DFT results

DFT-PBEsol run on Rb2TaCl3F (Immm) finished: bulk modulus = 37 GPa
PET-OMat-S+D3(BJ) (machine-learned potential) run on HfLi2I6 (R-3) finished: bulk modulus = 16 GPa
DFT-PBEsol run on Nb4Se3S (P-6m2) finished: bulk modulus = 161 GPa
MACE-MPA-0 (machine-learned potential) run on Ba3SiS4O (R3m) finished: bulk modulus = 43 GPa
hybrid DFT (HSE06) run on Pd2LaMgLi (I-4m2) finished: bulk modulus = 62 GPa
DFT-PBEsol run on Zn2AuMg (P4/mmm) finished: bulk modulus = 93 GPa
DFT-PBEsol run on Ti3HfAl2C2 (P3m1) finished: bulk modulus = 143 GPa
DFT-PBEsol run on Cs5AgCl4 (I4/mmm) finished: bulk modulus = 12 GPa
PET-OMAD-S (machine-learned potential) run on KNaTeCl6 (P312) finished: bulk modulus = 10 GPa
PET-OMAD-S (machine-learned potential) run on K2MgHfTe4 (I-42m) finished: bulk modulus = 19 GPa
PET-OMat-S (machine-learned potential) run on MoWSiGe3 (Amm2) finished: bulk modulus = 169 GPa
DFT-PBEsol run on Hf2CoCuGe2 (P3m1) finished: bulk modulus = 159 GPa
PET-MAD-S 1.6 (machine-learned potential) run on AlLaCO (P63mc) finished: bulk modulus = 133 GPa
DFT-PBEsol run on BaSrNi4 (Immm) finished: bulk modulus = 69 GPa
EAM (force field) run on Cu3Ag2Co3 (P3m1) finished: bulk modulus = 127 GPa
BEEF-vdW run on CdMg3O4 (P-6m2) finished: bulk modulus = 113 GPa
DFT-PBEsol run on Al2Ta2Ti (P4/mbm) finished: bulk modulus = 161 GPa
DFT-PBEsol run on Y4NO3 (Pm-3m) finished: bulk modulus = 169 GPa
DFT (LDA) run on RhRuZrSc (F-43m) finished: bulk modulus = 187 GPa
DFT (r2SCAN) run on RuTa3 (P4/mmm) finished: bulk modulus = 240 GPa
DFT-PBEsol run on Na2GeMoN4 (I-4) finished: bulk modulus = 76 GPa
DFT-PBEsol run on Mg3PBr3 (Pm-3m) finished: bulk modulus = 50 GPa
DFT-PBEsol run on Zn2Sr2OSe2F2 (I4/mmm) finished: bulk modulus = 72 GPa
DFT-PBEsol run on Mo5Nb2W (I4/mmm) finished: bulk modulus = 261 GPa
MACE-MPA-0 (machine-learned potential) run on CuScTe2 (R3m) finished: bulk modulus = 53 GPa
PET-MAD-S 1.6 (machine-learned potential) run on MoZn3Ga3 (R-3m) finished: bulk modulus = 97 GPa
DFT-PBEsol run on Ag2CaSrP2 (P-3m1) finished: bulk modulus = 67 GPa
DFT-PBEsol run on AlInCaS4 (Cmcm) finished: bulk modulus = 55 GPa
PET-OMat-S (machine-learned potential) run on NiCdLa4O4 (Cmmm) finished: bulk modulus = 53 GPa
DFT-PBEsol run on NaK3Cs2H4Br2 (Amm2) finished: bulk modulus = 12 GPa
HISS run on Ag2MgSiS4 (I-4) finished: bulk modulus = 62 GPa
PET-OMat-S (machine-learned potential) run on Pt3Rb2Se4 (Fmmm) finished: bulk modulus = 19 GPa